K2TiS3 (space group C2/c, No. 15) by r²SCAN+rVV10 -> calculated minimum vertical gap between the valence and conduction bands 1.43 eV